First-principles data

HfTiMoCu (F-43m) was studied in DFT (r2SCAN), where its interband ε2 at 0.5 eV equals 50, its interband ε2 at 0.75 eV equals 71, its interband ε2 at 1 eV equals 61, its interband ε2 at 1.25 eV equals 37, its interband ε2 at 1.5 eV equals 34 and its interband ε2 at 2 eV equals 24.

Within DFT (r2SCAN), Ca2Mg3Pt2Sn (Cm) is found to have an interband ε2 at 0.5 eV of 111, an interband ε2 at 0.75 eV of 55, an interband ε2 at 1 eV of 36, an interband ε2 at 1.25 eV of 22, an interband ε2 at 1.5 eV of 15 and an interband ε2 at 2 eV of 11.

Within DFT (r2SCAN), Y2Pd3Al5 (Ibam) is found to have an interband ε2 at 3 eV of 13 and an interband ε2 at 5 eV of 8.6.

trititanium aluminide (Ti3Al) (Pm-3n) was studied in DFT (r2SCAN), where its interband ε2 at 0.5 eV equals 99, its interband ε2 at 0.75 eV equals 55, its interband ε2 at 1 eV equals 50, its interband ε2 at 1.25 eV equals 37, its interband ε2 at 1.5 eV equals 31 and its interband ε2 at 2 eV equals 21.

Mg4RhAu3 (P4/mmm) was studied in DFT (r2SCAN), where its interband ε2 at 3 eV equals 5.7 and its interband ε2 at 5 eV equals 2.6.

Within DFT (r2SCAN), Mg2IrCu3 (R-3m) is found to have an interband ε2 at 3 eV of 9.0 and an interband ε2 at 5 eV of 6.8.

Within DFT (r2SCAN), Cu12AuGa3 (P4/mmm) is found to have an interband ε2 at 3 eV of 7.2 and an interband ε2 at 5 eV of 6.5.

Within DFT (r2SCAN), NiPtAl2 (P4/mmm) is found to have an interband ε2 at 0.5 eV of 46, an interband ε2 at 0.75 eV of 12, an interband ε2 at 1 eV of 5.1, an interband ε2 at 1.25 eV of 4.1, an interband ε2 at 1.5 eV of 4.6 and an interband ε2 at 2 eV of 18.

MgZrRhIr (F-43m) was studied in DFT (r2SCAN), where its interband ε2 at 0.5 eV equals 108, its interband ε2 at 0.75 eV equals 77, its interband ε2 at 1 eV equals 59, its interband ε2 at 1.25 eV equals 39, its interband ε2 at 1.5 eV equals 24 and its interband ε2 at 2 eV equals 14.

Ba4Hg3Tl (I4/mmm) was studied in DFT (r2SCAN), where its interband ε2 at 3 eV equals 3.0 and its interband ε2 at 5 eV equals 3.5.

Rh4Ir2Pt3 (C2/m) was studied in DFT (r2SCAN), where its interband ε2 at 3 eV equals 15 and its interband ε2 at 5 eV equals 4.0.

Within DFT (r2SCAN), Ca2PtZn (P4/mmm) is found to have an interband ε2 at 3 eV of 4.8 and an interband ε2 at 5 eV of 3.8.

Sc5IrGa4 (P4/mmm) was studied in DFT (r2SCAN), where its interband ε2 at 3 eV equals 14 and its interband ε2 at 5 eV equals 10.

Ta3Nb2Mo (P21/m) was studied in DFT (r2SCAN), where its interband ε2 at 0.5 eV equals 155, its interband ε2 at 0.75 eV equals 77, its interband ε2 at 1 eV equals 33, its interband ε2 at 1.25 eV equals 20, its interband ε2 at 1.5 eV equals 16 and its interband ε2 at 2 eV equals 18.

Within r2SCAN+rVV10, SrSn2Bi2 (P21/m) is found to have an interband ε2 at 3 eV of 13 and an interband ε2 at 5 eV of 5.1.

Within DFT (r2SCAN), NbRuRhPd (Pmmm) is found to have an interband ε2 at 0.5 eV of 41, an interband ε2 at 0.75 eV of 41, an interband ε2 at 1 eV of 43, an interband ε2 at 1.25 eV of 39, an interband ε2 at 1.5 eV of 52 and an interband ε2 at 2 eV of 48.

Yb2MgSi2 (P4/mbm) was studied in DFT (r2SCAN), where its interband ε2 at 3 eV equals 14 and its interband ε2 at 5 eV equals 7.3.

NaSi17 type-II silicon clathrate was studied in DFT (r2SCAN), where its interband ε2 at 3 eV equals 8.7 and its interband ε2 at 5 eV equals 18.

Li2PaPd5 (I4/mmm) was studied in DFT (r2SCAN), where its interband ε2 at 3 eV equals 17 and its interband ε2 at 5 eV equals 9.2.

Zr5Ru4Cu (P4/mmm) was studied in DFT (r2SCAN), where its interband ε2 at 3 eV equals 17 and its interband ε2 at 5 eV equals 14.

CaY2Se3 (P-3m1) was studied in DFT (r2SCAN), where its interband ε2 at 0.5 eV equals 17, its interband ε2 at 0.75 eV equals 4.1, its interband ε2 at 1 eV equals 5.9, its interband ε2 at 1.25 eV equals 31, its interband ε2 at 1.5 eV equals 11 and its interband ε2 at 2 eV equals 3.1.

Y2Ni3ZnSn4 (P-4m2) was studied in DFT (r2SCAN), where its interband ε2 at 3 eV equals 14 and its interband ε2 at 5 eV equals 9.9.

Rh2HfIn (P4/mmm) was studied in DFT (r2SCAN), where its interband ε2 at 3 eV equals 11 and its interband ε2 at 5 eV equals 14.

Within r2SCAN+rVV10, Ba2Sn2Sb2P (C2/m) is found to have an interband ε2 at 0.5 eV of 14, an interband ε2 at 0.75 eV of 8.9, an interband ε2 at 1 eV of 13, an interband ε2 at 1.25 eV of 11, an interband ε2 at 1.5 eV of 14 and an interband ε2 at 2 eV of 13.

Within DFT (r2SCAN), IrPdPt (C2/m) is found to have an interband ε2 at 0.5 eV of 204, an interband ε2 at 0.75 eV of 129, an interband ε2 at 1 eV of 99, an interband ε2 at 1.25 eV of 68, an interband ε2 at 1.5 eV of 48 and an interband ε2 at 2 eV of 28.

Within DFT (r2SCAN), Ag5Au4Al2 (P2/m) is found to have an interband ε2 at 0.5 eV of 83, an interband ε2 at 0.75 eV of 60, an interband ε2 at 1 eV of 47, an interband ε2 at 1.25 eV of 33, an interband ε2 at 1.5 eV of 24 and an interband ε2 at 2 eV of 16.

Pt2GeSi2 (P21/m) was studied in DFT (r2SCAN), where its interband ε2 at 0.5 eV equals 40, its interband ε2 at 0.75 eV equals 34, its interband ε2 at 1 eV equals 35, its interband ε2 at 1.25 eV equals 30, its interband ε2 at 1.5 eV equals 24 and its interband ε2 at 2 eV equals 19.

Within DFT (r2SCAN), FeRuIrGe (F-43m) is found to have an interband ε2 at 0.5 eV of 8.2, an interband ε2 at 0.75 eV of 12, an interband ε2 at 1 eV of 16, an interband ε2 at 1.25 eV of 17, an interband ε2 at 1.5 eV of 18 and an interband ε2 at 2 eV of 27.

Pd8In2S (P4/mmm) was studied in DFT (r2SCAN), where its interband ε2 at 3 eV equals 9.9 and its interband ε2 at 5 eV equals 5.6.

Within r2SCAN+rVV10, LaSbOSe2 (P4/nmm) is found to have an interband ε2 at 3 eV of 4.1 and an interband ε2 at 5 eV of 4.9.

Within DFT (r2SCAN), Ir2CuB (Cmcm) is found to have an interband ε2 at 3 eV of 16 and an interband ε2 at 5 eV of 8.4.

Within DFT (r2SCAN), Pd5AuIn3 (P63/mcm) is found to have an interband ε2 at 3 eV of 7.5 and an interband ε2 at 5 eV of 5.9.